* MoWCo$_{4}$ (P$\bar{6}$m2, #187): r2SCAN meta-GGA average volume per atom 12 Å3/atom
* MgZn$_{2}$S$_{2}$Se (P3m1, #156), pressurized to 2 GPa: DFT-LDA average volume per atom 20 Å3/atom
* Cd$_{2}$HgZnS$_{4}$ (P3m1, #156), uniaxial strain ε = -1% along [11$\bar{2}$0]: SevenNet-l3i5 (machine-learned potential) average volume per atom 25 Å3/atom
* Mg$_{3}$Zn$_{5}$O$_{8}$ (Cm, #8): PET-MAD-S 1.6+D3(BJ) (machine-learned potential) average volume per atom 12 Å3/atom